{"compound": "L12 ScRh3(111)/rhombohedral Sb(0001) interface, lattice match 2", "method": "r2SCAN+rVV10", "separation work [J/m²]": 2.35, "shortest film–substrate distance [angstrom]": 2.55, "work function of ScRh3 minus that of Sb [eV]": 0.0105}
{"compound": "P63/mmc Co(0001) on P-3m1 CaO2H2(0001)", "method": "r2SCAN+rVV10", "remark": "this method failed a lab check: work of separation", "separation work [J/m²]": 0.415}
{"compound": "cubic VN(100)/rhombohedral RbHoS2(10-14) interface, lattice match 2", "method": "r2SCAN+rVV10", "remark": "this method failed a lab check: work of separation", "separation work [J/m²]": 0.988}
{"compound": "rhombohedral RbIO3(11-20)/tetragonal AlGaAs2(112) [zincblende (110)] interface, lattice match 2", "method": "r2SCAN+rVV10", "separation work [J/m²]": 0.684, "shortest film–substrate distance [angstrom]": 1.84, "interface dipole (ID) [eV]": -2.01}